{"formula": "amorphous In-Ga-Zn-O (In:Ga:Zn = 1:1:2)", "case": "Zn atom (bonded to 4 O; to 5 O without the defect; 2.62 Å from the defect) at an O vacancy holding two H (charge +2; as one H on metal and a hydroxyl; the missing O was bonded to 2 In and 2 Zn; nearest metals Zn at 1.9 Å, In at 2.2 Å, In at 2.5 Å, Zn at 2.6 Å and Ga at 3.3 Å)", "xc": "HSE06 on r²SCAN geometries", "remark": "such values missed their lab check; a learned potential made the glass", "quadrupole coupling C_Q of ⁶⁷Zn [MHz]": 20.9}
{"formula": "amorphous ternary oxide containing indium and zinc in a mole ratio of 1 to 3", "case": "H atom (neighbours Zn at 1.57 Å (which has 3 O), In at 2.09 Å (6 O); nearest O at 2.26 and 2.45 Å) at an O vacancy with one H 4.1 Å away (charge -1; as H on metal; the missing O was bonded to 1 In and 3 Zn; the metals nearest to the vacant site are In at 1.4 Å, Zn at 1.8 Å, Zn at 2.1 Å, Zn at 2.7 Å and Zn at 3.3 Å)", "xc": "r2SCAN", "remark": "such values missed their lab check, which had only other elements; a learned potential made the glass; it may ionize in a larger cell; metals trap two of the electrons, and in HSE06 such forms are almost never as stable as charge +1", "quadrupole coupling C_Q of ²H [MHz]": 0.065, "field-gradient asymmetry η": 0.32}